Calculated properties

compound & symmetry & theory & remark & average electron effective mass [m_0] \\
\hline
HgTlBiSnBr4 & Cm & r2SCAN+D3(BJ) & doubtful & 0.33 \\
AuCs$_2$I & Fm$\bar{3}$m & DFT (PBEsol) & - & 0.35 \\